Computed values

Formula & System & Method & Remark & Thermodynamic charge-state transition energy (+5/+4) measured from the valence band top of amorphous In₂O₃ [eV] \\
\hline
O vacancy plus added NH near the interface between amorphous HfO₂ and the amorphous In₂O₃ beneath it & within non-crystalline HfO₂, 5.4 Å from interface no. 1 & HSE06 & one site in one model; a metastable level; the passivant doesn't stay bonded at the defect; includes a wider rearrangement of the stack; an unsure charge correction; its depth differs with its charge; this method missed its lab check & 1.11 \\